Computed values

a-InGaZnO4 (6.9 OH/nm²), C atom (in C4H10Al; bonded to 2 H, C and Al; C-C 1.53 Å, C-Al 1.97 Å) of reacted AlEt3 (split into C4H10Al (on O) and C2H5 (on Ga)), areal coverage of 0.86 per square nanometer; HSE06 ΔSCF on r2SCAN+rVV10 geometries (remark: its lab check passed, but had no case like this; one small patch, and a learned potential made the glass; the surface is metastable, as it has a lower form; other products may be lower); C 1s core-level binding energy (CLBE, from the surface's pre-adsorption vacuum level, aligned to one measured peak) 288.41 eV